First-principles data

With r²SCAN, we obtain for the (001) face of cubic PdHg intermetallic (P213, #198) (13.0 Å slab) a density of states N(E) averaged over approximately EF ± 0.2 eV of 0.278 states/eV per atom.
Calculations on monoclinic InAl2P3 (indium aluminum phosphide) (Cc, #9) with sX-LDA yield a calculated E_gap of 1.92 eV.
Calculations on neutral antisite Se on the S sublattice (SeS) (site 2 of 2) in trigonal ordered WS0.5Se1.5 (P3m1, #156) (supercell of 48 atoms) with r2SCAN+rVV10 yield a calculated max. energy gap near EF of 0.862 eV and a calculated E_LUMO − E_HOMO of 0.862 eV.
Calculations on triclinic Ru6Co8CuAg intermetallic (P1, #1) with HSE (remark: doubtful: it includes the strain energy of another functional's geometry) yield a Ru3Co4Ag–Ru3Co4Cu mixing energy (Cm endmembers as reference) of 0.456 meV atom⁻¹.
Calculations on the (110) surface of Hf5Mn4Ga (P4/mmm) (6.7 Å film) with GGA-PBEsol yield a density of states N(E) averaged over approximately EF ± 0.2 eV of 1.091 states/eV per atom, a spin polarization near the Fermi level of -47.48 % and a maximum spin magnetic moment on a single atom of 2.388 μ_B.
Calculations on the (101) surface of U2N2Te (I4/mmm) (11.0 Å film) with GGA-PBEsol yield a mean nearest-neighbour distance of 2.369 Å, a slab thickness between the outermost nuclei of 9.420 Å and a minimum interatomic distance of 2.088 Å.
Calculations on CrB-type BV (Cmcm, #63) with LDA (VWN) yield a density of states N(E) averaged over approximately EF ± 0.2 eV of 0.306 states/eV per atom and an avg. Fermi velocity vF of 3.976 10⁵ m/s.
With MACE-MPA-0 (machine-learned potential), we obtain for Hf incorporated on the In sublattice (HfIn) in hexagonal InGaS3 (indium gallium sulfide) (P61, #169) (1/6 substitution) an energy of substitution of -2.28 eV.
Experimentally, In3Se4 (phase not stated) has an optical gap of 0.55 eV (approximate, self-doped n-type). With HSE03, we obtain for the (110) face of monoclinic In3Se4 (indium selenide) (C2/m, #12) (11.4 Å slab) a calculated E_gap of 0.00 eV.
With GGA-PBEsol, we obtain for the (101) surface of Y2SiS (I41/amd) (10.1 Å film) a density of states N(E) averaged over approximately EF ± 0.2 eV of 0.345 states/eV per atom.
Calculations on the (11-20) face of trigonal Ni2AgIn2 intermetallic (P3m1, #156) (6.4 Å slab) with HSEsol yield a density of states N(E) averaged over approximately EF ± 0.2 eV of 0.442 states/eV per atom.
With HSE, we obtain for Cu incorporated on the Ni sublattice (CuNi) (12-fold site) in hexagonal LaZrNi8B2 (lanthanum zirconium nickel boride) (P6/mmm, #191) (1/24 substitution) a density of states N(E) averaged over approximately EF ± 0.4 eV of 0.409 states/eV per atom.